First-principles data

Within HISS, a regular Si-Si bond near the SiO₂/Si₀.₅Ge₀.₅(001) interface with Si₀.₅Ge₀.₅ strained to Si (1.5 Å into the Si0.5Ge0.5 from interface 1, at a site bonded to 1 Ge + 1 O + 2 Si) (remark: one site in one model; one charge is only metastable; the same calculation in HSE06 missed its lab check) is found to have a (+2/0) charge transition level above the VBM of Si₀.₅Ge₀.₅ of -1.04 eV and a (0/-1) charge transition level above the VBM of Si₀.₅Ge₀.₅ of 1.23 eV.